DFT results

Crystal; Symmetry; Functional; Theoretical band gap [eV]
NbGaMnO6; P4_2nm; HSE06 hybrid DFT; 2.4
AlCuAsO; P4/nmm; HSE06 hybrid DFT; 0.0
Cs3NaSb2; C2/c; r2SCAN+rVV10; 0.7
SnNpNa2Se4; P2/m; HSE06 hybrid DFT; 0.9
Ga5WTi6; C2/m; r2SCAN meta-GGA; 0.0
PuCe2Na3S6; C2/m; r2SCAN meta-GGA; 0.4
half-Heusler SnInLi; -; r2SCAN meta-GGA; 0.0
MgSrBaTeO6; F-43m; HSE06 hybrid DFT; 4.2
BiK; P2_1/c; HSE06 hybrid DFT; 0.8
CsTlN2O6; C2/c; r2SCAN meta-GGA; 3.9
InFeBa2O6; Fm-3m; HSE06 hybrid DFT; 0.0
PtPdTa2; Cmmm; r2SCAN meta-GGA; 0.0
SnAg3Y3Se8; R-3m; HSE06 hybrid DFT; 0.4
C9H12O8Zn; P-1; HSE06 hybrid DFT; 3.6
TaMn2Co3; Cmmm; r2SCAN meta-GGA; 0.0
PbS3O10; Pbcn; HSE06 hybrid DFT; 6.7
PdKCsCl6; P312; HSE06 hybrid DFT; 2.9
La3Te4; I-43d; HSE06 hybrid DFT; 0.0
Ga3Pd4Mg; R-3m; r2SCAN meta-GGA; 0.0
In9Ni4Ce11; Cmmm; r2SCAN meta-GGA; 0.0
CsHgPuS3; Cmcm; HSE06 hybrid DFT; 2.1
PaMnLiSe4; Imma; HSE06 hybrid DFT; 1.8
Fr3Ca2Cl7; I4/mmm; HSE06 hybrid DFT; 6.3
Pd4ScY3; Pmmm; r2SCAN meta-GGA; 0.0